With r2SCAN, we obtain for MoNi5 in Cmmm (under 4 GPa pressure) a maximum first-shell Mo–neighbour separation r_max of 2.512 Å and a ΔV/V0 of -1.598 %. With HSE06, we obtain for BaMo2O8Sr in Pm (biaxially strained by -0.8% in the (100) plane) a maximum first-shell Mo–neighbour separation r_max of 1.779 Å and a lattice strain Δd/d0 of the (100) planes of 1.224 %.